Simulation summary

Cu (space group Fm-3m), randomly placed Ni atoms on Cu sites, 25.0 per 100 lattice sites by r2SCAN on PBEsol geometries → approximate Cu share of the projected DOS at the Fermi level 39 %, approximate Ni share of the projected DOS at the Fermi level 61 %
Ta (space group No. 229), randomly placed Sn atoms on Ta sites, 3.0 per 100 lattice sites by r2SCAN on PBEsol geometries → approximate Ta share of the projected DOS at the Fermi level 99 %, approximate Sn share of the projected DOS at the Fermi level 1 %